When the gas-phase ligand exchange Mo((CH3)3CN)2Cl2 + Al(CH3)3 → Mo((CH3)3CN)2(CH3)Cl + Al(CH3)2Cl is calculated with PBE0-D3(BJ)//ωB97X-D3(BJ) (remark: not checked against measurements), the Δ_rH(298 K) is -33.6 kJ/mol. We ran DFT (r2SCAN) on a Ga atom (bonded to 4 O; 3.62 Å from the defect) at an O vacancy holding one H (charge -1; as H on metal; the missing O was bonded to 1 Ga and 3 Zn; nearest metals Zn at 1.7 Å, Zn at 1.9 Å, Ga at 2.2 Å, Zn at 2.6 Å and Ga at 3.2 Å) in amorphous gallium zinc oxide with an atomic Ga:Zn ratio of 1:1 (remark: such values missed their lab check; a learned potential made the glass; metals trap two of the electrons) and found that its ⁷¹Ga quadrupolar coupling constant C_Q is 16.9 MHz and its asymmetry parameter η of the electric field gradient tensor is 0.33.